According to PBEsol, Cu2GeTe3 in Cm has an atomic volume of 26.4 A^3/atom.
At the PBEsol level, CdAl2O4 in P21/m (+2% biaxial strain in the (001) plane, other dimensions held) shows a calculated bandgap of 2.48 eV.